{"formula": "CrF2", "sg": "P21/c", "xc": "r2SCAN+U", "shear modulus [GPa]": 21.4, "Young's modulus [GPa]": 57.9, "Poisson ratio": 0.35, "density [g/cm³]": 3.81, "hydrostatic bulk modulus [GPa]": 63.8, "universal anisotropy index": 5.5, "experiment": "density = 3.79 g/cm³ (monoclinic)"}